Simulation summary

A self-trapped electron in CaTe3O8 (C2/c) was studied in DFT (r2SCAN), where its stabilisation energy of the self-trapped state equals 0.63 eV, its trap level below the conduction band edge equals 1.80 eV, its energy cost of the lattice distortion equals 1.17 eV and its barrier height for site-to-site hopping equals 0.38 eV.
The (001) face of vlodavetsite (Ca₂Al(SO₄)₂ClF₂·4H₂O) (F-terminated, with 4 H beneath, from the bulk band edges) was studied in hybrid DFT (HSE06), where its ionisation energy equals 9.42 eV.
Within DFT (r2SCAN), the (001) face of monoclinic Pd1 Pt1 Zn1 (#6) (Zn-terminated, with Pt beneath) is found to have a WF of 4.84 eV.
The (10-14) surface of NaSnS2 (R-3m) (ending in NaSnS2 over NaSnS2) was studied in DFT (r2SCAN), where its surface energy equals 0.13 J/m^2.
rock salt DySe was studied in DFT (r2SCAN) (remark: 4f levels left out), where its calculated bandgap energy equals 0.00 eV.
Within DFT (r2SCAN), the (0001) face of hexagonal Au1 Sm1 Sn1 (#186) (Au-terminated, with Sn beneath and, on the other side, Sm-terminated, with Sn beneath) is found to have an averaged surface energy E_surf of 1.34 J/m^2 and an average of the principal surface stresses (mean of both faces, tension positive) of 0.7 N/m.
Within hybrid DFT (HSE06), diffusion of interstitial hydrogen in hexagonal S2 W1 (#194) (bulk 2H, charge state +1) is found to have an E_mig within the (0 0 1) plane of 0.29 eV.
Within hybrid DFT (HSE06), the (10-10) face of rhombohedral perovskite CsGeCl₃ (Cl-terminated, with CsGe beneath, from the bulk band edges) is found to have a conduction band minimum below the vacuum level of 2.93 eV.
Within r2SCAN+U, a neutral vacancy on the oxygen sublattice in tetragonal Mg1 O4 V2 (#88) (O-rich regime) is found to have an energy of formation of 6.25 eV.
Within r2SCAN with HSE06 band edges, interstitial silicon in monoclinic Be1 Na2 O4 Si1 (#14) (optimal growth conditions for forming the defect) is found to have a formation energy ΔEf with the Fermi level at the center of the bandgap of 4.15 eV.
Within r2SCAN with HSE06 band edges, a lithium interstitial in monoclinic O6 Se2 Ti1 (#14) (remark: further charges may be stable) is found to have a full width at half maximum of the emission band at room temperature for hole capture at charge 0 of 0.64 eV.
Within DFT (r2SCAN), a disordered solid solution of Cu₀.₅Ag₀.₅GaSe₂ (#122) is found to have a mixing enthalpy of 9.0 meV/atom, a regular-solution coefficient of the mixing energy of 0.143 eV per shared site, a mass per unit volume of 5.58 g/cm^3 and an excess volume over the linear Vegard interpolation between end members of -0.1 %.
A vacancy on the oxygen sublattice in triclinic Li8 O9 Ta2 (#2) (2i site at (0.42, 0.36, 0.06)) was studied in r2SCAN with HSE06 band edges, where its full width at half maximum of the emission band at room temperature for hole capture at charge +1 equals 0.79 eV.
The (0001) surface of NaPt3B (P6/mmm) (ending in half a plane of Na over 3 Pt) was studied in DFT (r2SCAN), where its WF equals 3.97 eV.
Within DFT (r2SCAN), the (010) face of monoclinic Ba1 Rh2 Si9 (#15) (terminated by half a plane of Si, with Ba beneath) is found to have a surface relaxation Δz of the outer Si atoms (relative to the slab center, outward positive) of -0.07 Å.
Interstitial selenium in tetragonal Be1 Cd4 Se5 (#82) was studied in r2SCAN+rVV10 with HSE06 band edges, where its zero-phonon line (ZPL) for electron capture at q = +1 equals 1.50 eV, its relaxation energy for electron capture in charge state +1 equals 0.36 eV, its luminescence band maximum for radiative capture of an electron by the defect with charge +1 equals 1.14 eV and its luminescence band width at room temperature for capture of an electron by the defect with charge +1 equals 0.33 eV.